First-principles data

Task: estimate the Stillinger-Weber (force field) result for Cd3ZnSe3Te (space group Pm) (-1.6% biaxial strain in the (010) plane).
Answer: average volume per atom 27.3 Å^3/atom

Task: estimate the hybrid DFT (HSE06) result for Ba₂ZnO₃ (space group Pnma).
Answer: calculated direct band gap 4.152 eV

Q: What does DFT (r2SCAN) give for NbZn₂Ga (space group P4/mmm)?
A: The lowest ω_opt(Γ) (< 0 if imaginary) is 149.6 cm⁻¹.

Task: estimate the DFT (PBEsol) result for SrCaNI (space group P-3m1) (ε_biax = -1.5% in the (0001) plane, all other strains zero).
Answer: lowest ω_opt(Γ) (< 0 if imaginary) 50.81 cm⁻¹, relative permittivity εr (electronic contribution, averaged over directions) 5.888, directionally averaged long-wavelength refractive index 2.426 and birefringence n∥ − n⊥ relative to the optic axis 0.012